First-principles data

## O interstitial near the SiO₂/Si(001) interface (model 3), 6.7 Å into the Si from interface 2, bonded to 2 Si at charge 0
TASK results
remark: one site in one model; shallow levels aren't counted
stable charge across the gap of Si: 0.00 e